Calculated properties

| Compound | System | Theory | Remark | Result |
|---|---|---|---|---|
| V-substituted Si (Fd-3m, dopant site fraction 3.12%, dopant density 1.5×10²¹ cm⁻³) | periodic array of neutral dopants, at the undoped r2SCAN lattice, no spin-orbit coupling | DFT-r2SCAN | not checked against measurements; its carriers are neither clearly free nor bound | total magnetization per dopant atom 2.94 Bohr magnetons; μ(V) 2.26 Bohr magnetons; magnetic moment on the neighbours of V -0.03 Bohr magnetons |
| P-4m2 GaAlAs2 doped with 1.4×10²¹ cm⁻³ O (6.25% of the As sites) | ordered alloy, periodic array of neutral dopants, at the undoped r2SCAN lattice, site symmetry mm2, no spin-orbit coupling | LAK on r2SCAN geometries | not checked against measurements; another form is close in energy, and other methods may prefer it | total magnetization per dopant atom 1 Bohr magnetons; μ(O) 0.06 Bohr magnetons; magnetic moment on the neighbours of O 0.26 Bohr magnetons |
| orthorhombic Pmc2₁ MgZnO2 with Mo at 2.6×10²¹ cm⁻³ on 12.5% of Zn sites | ordered alloy, periodic array of neutral dopants, at the undoped r2SCAN lattice, site symmetry m, no spin-orbit coupling | DFT-r2SCAN | not checked against measurements; the host is distorted throughout the cell; another form is close in energy, and other methods may prefer it | total magnetization per dopant atom 2 Bohr magnetons; μ(Mo) 1.63 Bohr magnetons; magnetic moment on the neighbours of Mo 0.11 Bohr magnetons |